{"compound": "fluorinated monoclinic HfO2(-111) surface (18.3 F/nm²)", "system": "surface O atom (bonded to 3 Hf, and to O of the adsorbate; 3.1 Å below the adsorbate-free surface's top heavy atom) beside adsorbed atomic O, coverage 0.76 per nm²", "method": "r2SCAN on r2SCAN+rVV10 geometries", "remark": "the surface is metastable, as it has a lower form; a bond of the surface opens; less sure, as electrons probably drifted into a level that the hole pulls down", "Bader charge of O (with the core hole, counting its charge) [e]": -0.45}